Computed values

At the r²SCAN+rVV10 level, a surface Ir atom (bonded to 9 Ir, and to As of the adsorbate; 0.1 Å above the adsorbate-free surface's top heavy atom) beside reacted AsH3 (split into As (on Ir) and 3 × H (on Ir)) on pristine Ir(111) (coverage 0.98 × 10¹⁴ cm⁻²) (remark: other products may be lower) shows a smallest bonded Ir–Ir distance of 2.68 Å, an upper end of the Ir–Ir bond-length range of 2.77 Å and an Ir(surface)-As(adsorbate) bond distance of 2.41 Å.
At the HSE06 on r²SCAN geometries level, a Ga atom (bonded to 4 O; 3.56 Å from the defect) at interstitial H (charge +1; as a hydroxyl; nearest metals Zn at 2.4 Å, Zn at 2.6 Å, In at 2.7 Å, Ga at 3.0 Å and In at 3.0 Å) in a-InGaZnO₄ obtained at a quenching rate of 270 K ps⁻¹ (remark: such values missed their lab check; a learned potential made the glass; includes a lasting rearrangement of the glass) shows a nuclear quadrupole coupling constant C_Q of ⁷¹Ga of -22.8 MHz.
At the PBEsol (partly with r²SCAN force constants) + T-matrix and Boltzmann transport level, Sc on Si's site in 4H-SiC in P63mc (4H polytype, quasi-cubic (k) Si site, charge -1, no free-carrier scattering, 1e20 defects/cm³) (remark: the same calculation in r2SCAN missed its lab check on dopants that give free carriers; the defect's scattering is probably a little low; from a small supercell, whose images affect the defect strongly) shows an in-plane (⊥ c) lattice thermal conductivity at 300 K of 211 W m⁻¹ K⁻¹ and a c-axis lattice thermal conductivity κL at 300 K of 180 W m⁻¹ K⁻¹.
According to PBEsol on r²SCAN+rVV10 geometries, a shorted capacitor of tetragonal (P42/nmc) ZrO2 (100) between Ti-ended TiN(111) electrodes (8 cation planes thick, clamped to the polar phase's lattice, pseudocubic indices, fourfold axis in the plane along the polar phase's long axis, rock-salt TiN strained to fit the film, abrupt single-domain model) (remark: not checked against measurements) has a change in the capacitor's total energy on going from the polar film to this phase of 4 meV per formula unit.
At the r²SCAN+SOC + Boltzmann transport with a constant mean free path level, AuCd₃ in P6₃cm (structure optimized with r2SCAN) (remark: the same calculation in r2SCAN missed its lab check) shows an apparent charge-carrier density from the modulus of the mean Hall constant at 295 K of 5.28 ×10²² cm⁻³ and a Hall mobility μH at 295 K per nanometer of mean free path of 0.701 cm2/V·s.
According to PBEsol on HSE06 geometries, the Ge_Si-V_Si associate in silicon (charge -1, spin 3/2, about C3v symmetry, nucleus: Si with 4 Si at 2.36 to 2.37 Å, 2.37 Å from the atom with the most spin, mean of 3 alike) (remark: the ground state is unsure; rough, as it's sensitive to the k-mesh; the isotropic part lacks core polarization) has an isotropic hyperfine constant a(²⁹Si) of -3.43 MHz and a ²⁹Si anisotropic hyperfine parameter b (with A∥ = a + 2b) of -1.34 MHz.
According to r²SCAN on HSE06 geometries, a P_Al center in α-aluminum oxide (charge -3, spin 1/2, about C1 symmetry, nucleus: O with 4 Al at 1.83 to 2.00 Å, 2.82 Å from the atom with the most spin) (remark: this charge is never the stable one) has a ¹⁷O CQ of 2.07 MHz and an integrated spin magnetization in the atom's Voronoi volume of 0.062 electrons.
According to DFT (r2SCAN), Li on Al's site next to a vacancy of N in wurtzite AlN in P63mc (in its lowest form at each charge) (remark: not checked against measurements) has a transition level ε(0/−) measured from the VBM of 1.53 eV, a pressure coefficient of the (0/-1) transition level relative to the valence band maximum of -22 meV/GPa and a pressure dependence of the (0/-1) level depth below EC, d(EC − ET)/dP of 64 meV/GPa.
At the DFT (r2SCAN) level, a Ru_Ca center in cubic calcium fluoride (remark: this charge state isn't settled) shows a Ru–F nearest-neighbour bond length for charge +4 of 1.93 Å, a Δr(Ru) from the lattice site, q = +4 of 0.02 Å, a Ru–F nearest-neighbour bond length for charge +3 of 2.01 Å, a Δr(Ru) from the lattice site, q = +3 of 0.00 Å, a Ru–F nearest-neighbour bond length for charge +2 of 2.06 Å and a Δr(Ru) from the lattice site, q = +2 of 0.00 Å.
At the scalar-relativistic r²SCAN level, a two-atom system of uncharged S and W in free space (lowest unrestricted SCF solution located) shows a mean-square total spin ⟨S²⟩ at a distance of 0.25 Å of 0.00, a mean-square total spin ⟨S²⟩ at a distance of 0.3 Å of 2.01, a mean-square total spin ⟨S²⟩ at a distance of 0.35 Å of 2.01, a mean-square total spin ⟨S²⟩ at a distance of 0.4 Å of 0.00, a mean-square total spin ⟨S²⟩ at a distance of 0.45 Å of 0.00 and a mean-square total spin ⟨S²⟩ at a distance of 0.5 Å of 0.00.
At the RPBE at r²SCAN's lattice level, the Ca_Hf-Hᵢ associate in m-hafnia (charge -1, C1 symmetry, local vibrational mode: the 2nd highest of 3, a bend or wag of H across its bond to O) shows a harmonic vibrational wavenumber of 1284 cm^-1.
At the harmonic transition-state theory on rev-vdW-DF2 level, Al(CH₃)F* → AlF* + CH₃* on Mo(110) (remark: this method missed its lab check on barriers; no saddle, as the path falls straight to the products) shows a log10 of the forward rate constant in s⁻¹ at 200 °C of 12.2, a log10 of the forward rate constant in s⁻¹ at 300 °C of 12.1, a log10 of the forward rate constant in s⁻¹ at 400 °C of 12.0 and a base-10 logarithm of the per-site reverse rate constant in s⁻¹ at 300 °C and unit coverages of 7.2.
At the DFT (r2SCAN) level, an additional H2O unit in noncrystalline In₂O₃ (present as the molecule or as two hydroxyl species) (charge 0, as two hydroxyls, with O bonded to In at 2.16 Å, In at 2.29 Å, In at 2.31 Å, and O bonded to In at 2.12 Å, In at 2.24 Å, In at 2.63 Å) (remark: a learned potential made the glass) shows a highest defect-mode frequency in the harmonic, fixed-host approximation of 3442 cm^-1 and a ⟨q_Bader⟩ of those O atoms of -1.30 e.
According to PBE0-D3(BJ)/SMD//B3LYP-D4 with no outer waters and a literature proton hydration energy, the aqueous half-reaction [VOCl2(H2O)3]⁺ + e⁻ ⇌ [VOCl2(H2O)3] (remark: the same calculation in ωB97M-V/SMD missed its lab check; the method's mean absolute error on like measurements is 0.38 V) has a standard potential E° vs. SHE of 1.96 V.
According to r²SCAN on r²SCAN+rVV10 geometries, an N atom (in C4H12NSi; bonded to 2 C and Si; accepting an H bond from O) of the adsorbed product of the step O-H* + SiH2(NEt2)2 → O-SiH2(NEt2)* + HNEt2 on (101) face of alpha-cristobalite SiO₂ carrying 4.9 hydroxyls per square nanometre as single silanols (coverage 0.61 × 10¹⁴ cm⁻²) (remark: the product may have lower forms) has a ground-state Bader charge of N of -1.51 e, a Bader charge on core-ionised N, counting the hole's positive charge of -1.33 e and a core-hole-induced increase in the adsorbate's Bader electron count (overestimates CT) of 0.13.
At the r²SCAN+rVV10 level, a T-phase (P42/nmc) ZrO₂ (100) film with 10 layers of metal ions and vacuum on both sides (indices defined for lattice constants 3.6, 3.6, 5.2 Å, nothing adsorbed) (remark: not checked against measurements; it may have no barrier to the lower form; only metastable) shows a σ_surf along the 5.20 Å cell vector (tension-positive convention) of 1.42 N/m, a surface stress τ transverse to the 5.20 Å unit-cell edge (τ > 0 tensile) of 8.45 N/m and an unsigned shear surface stress along the cell's 5.20 Å side of 0.11 N/m.
According to LAK on r²SCAN geometries, a Ga atom (bonded to 4 O; 3.08 Å from the defect) at interstitial H (charge +1; as a hydroxyl; nearest metals In at 2.4 Å, In at 2.5 Å, In at 2.6 Å, Ga at 3.1 Å and In at 3.1 Å) in amorphous In-Ga-Zn oxide (In:Ga:Zn = 3:1:1) (remark: such values missed their lab check; a learned potential made the glass) has a nuclear quadrupole coupling constant C_Q of ⁷¹Ga of -18.7 MHz.
According to scalar-relativistic r²SCAN, a two-atom system of uncharged B and Cu in free space (lowest-lying state found, classical elastic scattering, repulsive part of the interaction, vs. relative kinetic energy) (remark: not checked against measurements) has a diffusion cross section at 100 eV of 1.78 Å², a diffusion cross section at 300 eV of 1.01 Å², a diffusion cross section at 1000 eV of 0.456 Å² and a diffusion cross section at 3000 eV of 0.184 Å².
At the rev-vdW-DF2 level, the reaction CH3CO* → CH3C* + O* on Rh(111) precovered with 6.0 CH3C per nm² (1.01 nm² cell) (remark: this method missed its lab check on clean surfaces' barriers) shows an Ea from the adsorbed reactant of 1.68 eV, a transition-state energy relative to the separately adsorbed products of 1.67 eV and a ΔETS relative to the clean surface (gas-phase reference for both) of 0.63 eV.
At the ωB97M-V//r²SCAN+rVV10 level, the reaction N-H* + HfCp2Me2 → N-Hf(C5H5)Me2* + CpH (HfCp2Me2 = bis(cyclopentadienyl)dimethylhafnium) on amorphous Si₃N₄ surface with 4.3 NH₂ nm⁻² and 4.3 NH nm⁻² (lateral cell area: 1.16 nm²) (remark: not checked against measurements; its edge-sharing tetrahedra may be unusually reactive; one patch of a glass that a learned potential made; the slab has a lower form) shows an energy change of reaction from isolated reactants to adsorbed products of 0.03 eV, a ΔE_rxn (separated reactants → separated products) of 0.47 eV and a byproduct desorption energy, E_des of 0.44 eV.
According to PBEsol (partly with r²SCAN force constants) + T-matrix and Boltzmann transport, a Na_C center in carbon in Fd3̄m (1×10^20 uncharged defects per cm³, each with 3 unpaired electrons) (remark: the same calculation in r2SCAN missed its lab check; leaves out scattering by the defect's spin or reorientation; from a small supercell, whose images affect the defect strongly; rough, as a distortion around the defect is nearly unstable) has a reduction in lattice thermal conductivity at 300 K of 77 % and an additional thermal resistivity at 300 K of 1.5 m K/kW.
At the DFT-PBEsol level, O diffusion along the Σ13 (31-40)[0001] symmetric tilt grain boundary in hcp Ru (remark: the same calculation in r2SCAN missed its lab check) shows a total activation energy for diffusion along [0001] of 0.95 eV, a total activation energy for diffusion along [57̄20] of 1.79 eV, an activation energy difference relative to bulk diffusion, along the easiest direction of -0.08 eV and a Qgb − Qv + E_seg (minimum over directions, E_seg < 0 for segregation) of -2.08 eV.
According to ωB97M-V/C-PCM//B3LYP-D4, the aqueous reaction H2O2 + Ge(OH)(GeH3)(SiH3)2 → H2O + Ge(OH)(GeH3)(SiH3)(OSiH3) (undissociated molecules at 1 mol/L in pure water, no explicit solvent) (remark: checked against only a few measurements) has a reaction Gibbs energy ΔrG at 25 °C of -441.6 kJ/mol.
At the DFT (r2SCAN) level, molybdenum disilicide in I4/mmm (C11b structure, (010)[100] shear, all other stress components relaxed) (remark: past the first instability in r2SCAN) shows an energy increase ΔE relative to the unsheared crystal at 17.5% shear strain of 239.2 meV atom⁻¹, an energy increase ΔE relative to the unsheared crystal at 21% shear strain of 331.5 meV atom⁻¹, an energy increase ΔE relative to the unsheared crystal at 24.5% shear strain of 431.0 meV atom⁻¹, an energy increase ΔE relative to the unsheared crystal at 28% shear strain of 535.6 meV atom⁻¹, an energy increase ΔE relative to the unsheared crystal at 31.5% shear strain of 641.3 meV atom⁻¹ and an energy increase ΔE relative to the unsheared crystal at 35% shear strain of 757.9 meV atom⁻¹.
According to RPBE//PBE0-D3(BJ), the gas-phase reaction SiI3N(C(CH3)(NCH(CH3)2))(CH(CH3)2) → SiI3N(C(CH3)(NCH(CH3)2))(CHCH3) + CH3 (remark: not checked against measurements) has a molar reaction enthalpy at 298 K of 259.7 kJ/mol.
At the ωB97M-V without VV10//ωB97X-D3(BJ) level, gaseous HfO (name: hafnium monoxide) shows a dipole moment μ of 3.73 D.
At the r²SCAN+SOC level, Lu₄NiGa₁₂ in Im3̄m (structure optimized with r2SCAN) shows a mean Fermi velocity vF of 6.75 ×10⁵ m/s.
According to LAK on r²SCAN geometries, an O atom (bonded to 1 In, 1 Ga and 1 Zn; 3.08 Å from the defect) at an O vacancy holding one H (charge +1; as H on metal; the missing O was bonded to 1 In, 1 Ga and 2 Zn; nearest metals Ga at 1.9 Å, Zn at 2.0 Å, Zn at 2.4 Å, In at 2.8 Å and Zn at 3.6 Å) in a-In–Ga–Zn–O with cation ratio In:Ga:Zn = 1:3:6 (remark: such values missed their lab check; a learned potential made the glass) has a ¹⁷O C_Q of 4.09 MHz.
According to DFT (LDA), HfO₂:(Y,Nb) in the polar Pca2₁ phase, on 3.12% and 3.12% of cation sites respectively (no applied stress, random alloy modelled by one Hf₃₀YNbO₆₄ SQS, single-domain, axis convention: 1 the longest axis, 3 parallel to P on the fluorite-referenced branch) (remark: not checked against measurements) has a d33 of -2.6 pm/V, a d31 of -1.6 pm/V, a d32 of -1.8 pm/V, a d15 of -1.7 pm/V, a d24 of 7.7 pm/V and an effective d33,f of a film clamped by its substrate, along c of -3.76 pm/V.
At the B3LYP-D4/C-PCM level, the third intermediate in the aqueous cleavage of the Si-N bond of Si(NH2)2F-NHSiH3 (a cluster model of silicon nitride) by water (helped by H2PO4⁻) (3 further explicit waters, etchant at 1 mol/L, associative path; at this point: adduct) shows a r(Si–N_leaving) of 1.760 Å, a Si–O bond distance (new bond) of 1.677 Å and an angle θ between the newly formed bond and the bond to the leaving group (LG) of 119 °.
According to r²SCAN+rVV10 with HSE06 band edges, a Zr_W center in 2H-tungsten diselenide (atoms exchanged with reservoirs of the pure elements) (remark: not checked against measurements) has a ΔHf (EF = E_VBM + Eg/2) of -1.75 eV and a defect charge state q (EF at midgap) of -1 e.
At the r²SCAN+rVV10 level, layered hexagonal (held flat) GaN with Sc on 8.33% of the cation sites (clamped to the wurtzite phase's (0001) plane at -2% biaxial strain, one quasi-random Ga44Sc4N48 cell) shows a cell volume normalized per cation site of 23.18 Å³, a c/a lattice parameter ratio of 1.727 and an average in-plane normal stress, (σ1 + σ2)/2, tension positive of -24.1 GPa.